{"compound": "NH adsorbed on β-Si3N4(0001) with 6.0 NH2 and 6.0 NH per nm²", "system": "coverage 0.67 per nm², reacted: N2H3 (with NH2 from the surface, on Si)", "method": "HSE06-D3//r2SCAN+rVV10", "remark": "not checked against measurements; other products may be lower", "energy change on reactive adsorption of the gas-phase molecule (negative if exothermic) [eV]": -2.61}